Simulation summary

We ran DFT (r2SCAN) on a C–In defect pair (CN–InGa) in wurtzite GaN (space group P6₃mc) and found that its binding energy (positive if bound) for C_N (q = 0) + In_Ga (q = 0) → (C_N-In_Ga) (q = 0) is 0.13 eV and its binding energy (positive if bound) for C_N (q = -1) + In_Ga (q = 0) → (C_N-In_Ga) (q = -1) is -0.07 eV.
We ran hybrid DFT (HSE06) on N on O's site next to Si on Al's site in alpha-Al2O3 (space group R-3c) and found that its binding energy (positive if bound) for EF at midgap is 1.08 eV and its binding energy (positive if bound) for neutral pair from neutral constituents is 5.80 eV.
When a C–vacancy defect pair (CO–VO) in monoclinic ZrO₂ is calculated with PBE0, the binding energy (positive if bound) for C_O (q = -2) + V_O (q = +2) → (C_O-V_O) (q = 0) is 1.67 eV, the binding energy (positive if bound) for C_O (q = -2) + V_O (q = +1) → (C_O-V_O) (q = -1) is 0.95 eV and the binding energy (positive if bound) for C_O (q = -2) + V_O (q = 0) → (C_O-V_O) (q = -2) is 0.26 eV.
We ran hybrid DFT (HSE06) on an O–H defect pair (O_C–Hᵢ) in zinc-blende SiC and found that its binding energy (positive if bound) for O_C (q = +2) + Hᵢ (q = +1) → (O_C-Hᵢ) (q = +3) is -0.81 eV and its binding energy (positive if bound) for O_C (q = +2) + Hᵢ (q = -1) → (O_C-Hᵢ) (q = +1) is 1.81 eV.